compound & symmetry & case & theory & remark & result \\
\hline
(110)-oriented tetragonal Pb5S3Se2 surface & No. 139 & 12.0 Å slab & HSE06 & - & theoretical direct band gap 1.784 eV \\
orthorhombic Ca3Mn2O7 & No. 36 & - & TASK & not the ground state & maximum site-projected spin moment 3.018 Bohr magnetons \\
hexagonal YMnC2 & No. 194 & - & HISS & - & theoretical band-gap energy 0.00 eV \\
NbPtGe & Pnma & (001) surface, 3.7 Å film & r2SCAN+SOC & - & work function φ 4.25 eV \\
HfSnO4 & - & (001) thin film, thickness: approx. 10 Å, indexing: ordered cell, substitution: Se for outermost O & HSEsol & - & theoretical band-gap energy 0.81 eV \\
tetragonal Mg6AgAl & No. 139 & - & HSE06 & doubtful: it includes the strain energy of another functional's geometry & formation energy from the elements -0.02 eV per atom \\
Ca2ZnNAs & P21/m & (100) surface, 19.0 Å film & SOGGA & doubtful: it includes the strain energy of another functional's geometry & surface energy 0.81 J/m^2 \\
monoclinic Ba2ZnNAs & No. 11 & In atom occupying a Zn lattice site (InZn), 1/8 substitution & HSE06 & - & substitution energy 1.10 eV \\